DFT results

According to Boltzmann equation in r2SCAN, MgHgSi2As4 (I-4) has an off-diagonal fraction κOD/κL at room temperature (BTE, r2SCAN) of 2.51 %, a ratio of maximum to minimum directional lattice thermal conductivity at room temperature from the Boltzmann transport equation with the r2SCAN functional of 1.14, a smallest principal value of the lattice thermal conductivity tensor at room temperature from the Boltzmann transport equation with r²SCAN of 3.24 W/(m K), a mean ratio of phonon line width to phonon frequency at room temperature (DFT-BTE, r2SCAN) of 1.38 % and an avg. lattice thermal conductivity (LTC) at room temperature with the r2SCAN meta-GGA of 3.5 W/(m K).
According to Boltzmann equation in r2SCAN+rVV10, PtSiS (Pbca) has an off-diagonal fraction κOD/κL at room temperature (BTE, r2SCAN) of 0.00 %, a ratio of maximum to minimum directional lattice thermal conductivity at room temperature from the Boltzmann transport equation with the r2SCAN functional of 2.01, a smallest principal value of the lattice thermal conductivity tensor at room temperature from the Boltzmann transport equation with r²SCAN of 20.74 W/(m K), a mean ratio of phonon line width to phonon frequency at room temperature (DFT-BTE, r2SCAN) of 0.30 % and a mean phonon thermal conductivity κph at room temperature calculated using r2SCAN with van der Waals corrections of 32.8 W/(m K).
At the Boltzmann equation in r2SCAN level, delafossite YCuO2 (R-3m) shows an off-diagonal fraction κOD/κL at room temperature (BTE, r2SCAN) of 0.00 %, a ratio of maximum to minimum directional lattice thermal conductivity at room temperature from the Boltzmann transport equation with the r2SCAN functional of 1.38, a smallest principal value of the lattice thermal conductivity tensor at room temperature from the Boltzmann transport equation with r²SCAN of 18.04 W/(m K), an average frequency-normalised phonon broadening at room temperature at the r2SCAN level of 1.8 % and a BTE-calculated mean phonon thermal conductivity κph at room temperature using the r²SCAN functional of 20.30 W/(m K).
At the Boltzmann equation in r2SCAN level, RbGaSi7P2 (Pm) shows an off-diagonal fraction κOD/κL at room temperature (BTE, r2SCAN) of 1.92 % and an average frequency-normalised phonon broadening at room temperature at the r2SCAN level of 0.6 %.
At the Boltzmann equation in r2SCAN level, the magnesium cobalt oxide MgCo2O4 (P4_122) shows an off-diagonal fraction κOD/κL at room temperature (BTE, r2SCAN) of 1.54 % and a mean ratio of phonon line width to phonon frequency at room temperature (DFT-BTE, r2SCAN) of 0.58 %.
According to Boltzmann equation in r2SCAN, fergusonite YNbO4 has an off-diagonal fraction κOD/κL at room temperature (BTE, r2SCAN) of 9.15 %, a ratio of maximum to minimum directional lattice thermal conductivity at room temperature from the Boltzmann transport equation with the r2SCAN functional of 1.38, a smallest principal value of the lattice thermal conductivity tensor at room temperature from the Boltzmann transport equation with r²SCAN of 3.98 W/(m K), a mean ratio of phonon line width to phonon frequency at room temperature (DFT-BTE, r2SCAN) of 2.38 % and an avg. lattice thermal conductivity (LTC) at room temperature with the r2SCAN meta-GGA of 5 W/(m K).
According to Boltzmann equation in r2SCAN, GaAlN2 (P3m1) has an off-diagonal fraction κOD/κL at room temperature (BTE, r2SCAN) of 0.00 %, a ratio of maximum to minimum directional lattice thermal conductivity at room temperature from the Boltzmann transport equation with the r2SCAN functional of 1.61, a smallest principal value of the lattice thermal conductivity tensor at room temperature from the Boltzmann transport equation with r²SCAN of 132.79 W/(m K), a mean ratio of phonon line width to phonon frequency at room temperature (DFT-BTE, r2SCAN) of 0.30 % and an avg. lattice thermal conductivity (LTC) at room temperature with the r2SCAN meta-GGA of 186.4 W/(m K).
According to Boltzmann equation in r2SCAN, TmHO (R-3m) has an off-diagonal fraction κOD/κL at room temperature (BTE, r2SCAN) of 1.02 %, a ratio of maximum to minimum directional lattice thermal conductivity at room temperature from the Boltzmann transport equation with the r2SCAN functional of 1.54, a κ_lat along the lowest-conductivity axis (T = 300 K, r²SCAN) of 13.6 W/(m K), a mean ratio of phonon line width to phonon frequency at room temperature (DFT-BTE, r2SCAN) of 1.69 % and a BTE-calculated mean phonon thermal conductivity κph at room temperature using the r²SCAN functional of 18.45 W/(m K).
According to Boltzmann equation in r2SCAN+rVV10, the cesium potassium indium antimonide CsKIn2Sb8 (C2) has an off-diagonal fraction κOD/κL at room temperature (BTE, r2SCAN) of 8.00 %, a ratio of maximum to minimum directional lattice thermal conductivity at room temperature from the Boltzmann transport equation with the r2SCAN functional of 4.75, a smallest principal value of the lattice thermal conductivity tensor at room temperature from the Boltzmann transport equation with r²SCAN of 0.26 W/(m K), a mean ratio of phonon line width to phonon frequency at room temperature (DFT-BTE, r2SCAN) of 2.40 % and a BTE-calculated mean phonon thermal conductivity κph at room temperature using the r²SCAN functional of 0.73 W/(m K).
According to Boltzmann equation in r2SCAN, Li2BeGeS4 (C222_1) has an off-diagonal fraction κOD/κL at room temperature (BTE, r2SCAN) of 4.03 %, a ratio of maximum to minimum directional lattice thermal conductivity at room temperature from the Boltzmann transport equation with the r2SCAN functional of 1.39, a smallest principal value of the lattice thermal conductivity tensor at room temperature from the Boltzmann transport equation with r²SCAN of 4.19 W/(m K), a mean ratio of phonon line width to phonon frequency at room temperature (DFT-BTE, r2SCAN) of 1.94 % and an avg. lattice thermal conductivity (LTC) at room temperature with the r2SCAN meta-GGA of 5 W/(m K).
According to Boltzmann equation in r2SCAN, the radium tantalum niobium selenide RaTaNbSe4 (Pbcm) has an off-diagonal fraction κOD/κL at room temperature (BTE, r2SCAN) of 2.00 %, a ratio of maximum to minimum directional lattice thermal conductivity at room temperature from the Boltzmann transport equation with the r2SCAN functional of 2.27, a smallest principal value of the lattice thermal conductivity tensor at room temperature from the Boltzmann transport equation with r²SCAN of 1.70 W/(m K), a mean ratio of phonon line width to phonon frequency at room temperature (DFT-BTE, r2SCAN) of 0.80 % and a BTE-calculated mean phonon thermal conductivity κph at room temperature using the r²SCAN functional of 2.93 W/(m K).
According to Boltzmann equation in r2SCAN+rVV10, SbAs3O6 (P2_1) (remark: relaxed again to a b axis 8% shorter than its try's) has an off-diagonal fraction κOD/κL at room temperature (BTE, r2SCAN) of 16.44 % and a mean ratio of phonon line width to phonon frequency at room temperature (DFT-BTE, r2SCAN) of 3.84 %.
According to Boltzmann equation in r2SCAN+rVV10, ordered Sn0.375Ge0.5Si0.125 (C2) has an off-diagonal fraction κOD/κL at room temperature (BTE, r2SCAN) of 1.00 %, a ratio of maximum to minimum directional lattice thermal conductivity at room temperature from the Boltzmann transport equation with the r2SCAN functional of 1.06, a smallest principal value of the lattice thermal conductivity tensor at room temperature from the Boltzmann transport equation with r²SCAN of 17.97 W/(m K), a mean ratio of phonon line width to phonon frequency at room temperature (DFT-BTE, r2SCAN) of 0.50 % and a mean phonon thermal conductivity κph at room temperature calculated using r2SCAN with van der Waals corrections of 18.4 W/(m K).
According to Boltzmann equation in r2SCAN+rVV10, rhombohedral Bi2Te3 (R-3m) has an off-diagonal fraction κOD/κL at room temperature (BTE, r2SCAN) of 5.15 %, a ratio of maximum to minimum directional lattice thermal conductivity at room temperature from the Boltzmann transport equation with the r2SCAN functional of 2.99, a smallest principal value of the lattice thermal conductivity tensor at room temperature from the Boltzmann transport equation with r²SCAN of 0.74 W/(m K), a mean ratio of phonon line width to phonon frequency at room temperature (DFT-BTE, r2SCAN) of 2.12 % and a BTE-calculated mean phonon thermal conductivity κph at room temperature using the r²SCAN functional of 1.72 W/(m K). As measured, it has a thermal conductivity of 2 W/(m K) (hexagonal layered).
According to Boltzmann equation in r2SCAN+rVV10, CaGeSe2 (Pm) has an off-diagonal fraction κOD/κL at room temperature (BTE, r2SCAN) of 2.71 %, a ratio of maximum to minimum directional lattice thermal conductivity at room temperature from the Boltzmann transport equation with the r2SCAN functional of 1.47, a smallest principal value of the lattice thermal conductivity tensor at room temperature from the Boltzmann transport equation with r²SCAN of 3.83 W/(m K), a mean ratio of phonon line width to phonon frequency at room temperature (DFT-BTE, r2SCAN) of 1.94 % and a mean phonon thermal conductivity κph at room temperature calculated using r2SCAN with van der Waals corrections of 4.4 W/(m K).
According to Boltzmann equation in r2SCAN, ThRu4As10P2 (Imm2) has an off-diagonal fraction κOD/κL at room temperature (BTE, r2SCAN) of 3.66 %, a ratio of maximum to minimum directional lattice thermal conductivity at room temperature from the Boltzmann transport equation with the r2SCAN functional of 1.21, a smallest principal value of the lattice thermal conductivity tensor at room temperature from the Boltzmann transport equation with r²SCAN of 4.40 W/(m K), an average frequency-normalised phonon broadening at room temperature at the r2SCAN level of 0.7 % and an avg. lattice thermal conductivity (LTC) at room temperature with the r2SCAN meta-GGA of 4.8 W/(m K).
At the Boltzmann equation in r2SCAN level, Cs4Sn2Br3Cl9 (Cm) shows an off-diagonal fraction κOD/κL at room temperature (BTE, r2SCAN) of 33.74 %, a ratio of maximum to minimum directional lattice thermal conductivity at room temperature from the Boltzmann transport equation with the r2SCAN functional of 2.15, a smallest principal value of the lattice thermal conductivity tensor at room temperature from the Boltzmann transport equation with r²SCAN of 0.20 W/(m K), a mean ratio of phonon line width to phonon frequency at room temperature (DFT-BTE, r2SCAN) of 7.14 % and an avg. lattice thermal conductivity (LTC) at room temperature with the r2SCAN meta-GGA of 0.32 W/(m K).
According to Boltzmann equation in r2SCAN+rVV10, ordered Mg0.75Hg0.25Se (P-43m) has an off-diagonal fraction κOD/κL at room temperature (BTE, r2SCAN) of 3.83 %, a ratio of maximum to minimum directional lattice thermal conductivity at room temperature from the Boltzmann transport equation with the r2SCAN functional of 1.00, a smallest principal value of the lattice thermal conductivity tensor at room temperature from the Boltzmann transport equation with r²SCAN of 3.04 W/(m K), a mean ratio of phonon line width to phonon frequency at room temperature (DFT-BTE, r2SCAN) of 1.81 %, a BTE-calculated mean phonon thermal conductivity κph at room temperature using the r²SCAN functional of 3.04 W/(m K) and an average lattice thermal conductivity at room temperature for a grain size of 50 nm (r2SCAN+rVV10) of 1.9 W/(m K).
According to Boltzmann equation in r2SCAN, Rb10Cu2Cd3Sn3Sb2 (Cmcm) has an off-diagonal fraction κOD/κL at room temperature (BTE, r2SCAN) of 37.02 %, a ratio of maximum to minimum directional lattice thermal conductivity at room temperature from the Boltzmann transport equation with the r2SCAN functional of 1.32, a smallest principal value of the lattice thermal conductivity tensor at room temperature from the Boltzmann transport equation with r²SCAN of 0.36 W/(m K), a mean ratio of phonon line width to phonon frequency at room temperature (DFT-BTE, r2SCAN) of 5.68 % and an avg. lattice thermal conductivity (LTC) at room temperature with the r2SCAN meta-GGA of 0.44 W/(m K).
At the Boltzmann equation in r2SCAN level, stannite Cu2HgGeS4 (I-42m) shows an off-diagonal fraction κOD/κL at room temperature (BTE, r2SCAN) of 6.71 %, a ratio of maximum to minimum directional lattice thermal conductivity at room temperature from the Boltzmann transport equation with the r2SCAN functional of 1.86, a smallest principal value of the lattice thermal conductivity tensor at room temperature from the Boltzmann transport equation with r²SCAN of 1.14 W/(m K), a mean ratio of phonon line width to phonon frequency at room temperature (DFT-BTE, r2SCAN) of 3.52 % and a BTE-calculated mean phonon thermal conductivity κph at room temperature using the r²SCAN functional of 1.79 W/(m K).
According to Boltzmann equation in r2SCAN+rVV10, the platinum tin sulfide PtSnS4 (P2/c) has an off-diagonal fraction κOD/κL at room temperature (BTE, r2SCAN) of 1.00 %, a ratio of maximum to minimum directional lattice thermal conductivity at room temperature from the Boltzmann transport equation with the r2SCAN functional of 20.58, a smallest principal value of the lattice thermal conductivity tensor at room temperature from the Boltzmann transport equation with r²SCAN of 1.63 W/(m K), a mean ratio of phonon line width to phonon frequency at room temperature (DFT-BTE, r2SCAN) of 0.80 % and a mean phonon thermal conductivity κph at room temperature calculated using r2SCAN with van der Waals corrections of 21.9 W/(m K).
According to Boltzmann equation in r2SCAN+rVV10, MgSnAsP (I2_12_12_1) has an off-diagonal fraction κOD/κL at room temperature (BTE, r2SCAN) of 0.64 %, a ratio of maximum to minimum directional lattice thermal conductivity at room temperature from the Boltzmann transport equation with the r2SCAN functional of 1.08, a smallest principal value of the lattice thermal conductivity tensor at room temperature from the Boltzmann transport equation with r²SCAN of 12.23 W/(m K), a mean ratio of phonon line width to phonon frequency at room temperature (DFT-BTE, r2SCAN) of 0.84 %, a BTE-calculated mean phonon thermal conductivity κph at room temperature using the r²SCAN functional of 12.75 W/(m K) and an average lattice thermal conductivity at room temperature for a grain size of 20 nm (r2SCAN+rVV10) of 2.4 W/(m K).
According to Boltzmann equation in r2SCAN, Zn2GeSiN4 (P2_1) has an off-diagonal fraction κOD/κL at room temperature (BTE, r2SCAN) of 0.32 %, a ratio of maximum to minimum directional lattice thermal conductivity at room temperature from the Boltzmann transport equation with the r2SCAN functional of 1.21, a smallest principal value of the lattice thermal conductivity tensor at room temperature from the Boltzmann transport equation with r²SCAN of 43.88 W/(m K), a mean ratio of phonon line width to phonon frequency at room temperature (DFT-BTE, r2SCAN) of 0.66 % and an avg. lattice thermal conductivity (LTC) at room temperature with the r2SCAN meta-GGA of 47.7 W/(m K).
According to Boltzmann equation in r2SCAN+D4, Ge4Se3S (P-1) has an off-diagonal fraction κOD/κL at room temperature (BTE, r2SCAN) of 3.00 %, a BTE-calculated mean phonon thermal conductivity κph at room temperature using the r²SCAN functional of 3.88 W/(m K), a mode-averaged phonon linewidth normalized by frequency at room temperature in r2SCAN with van der Waals corrections of 1.0 %, a smallest principal value of the lattice thermal conductivity tensor at room temperature from the Boltzmann transport equation with r²SCAN of 1.37 W/(m K) and a r2SCAN+rVV10 anisotropy ratio (max/min) of the lattice thermal conductivity at room temperature of 5.1.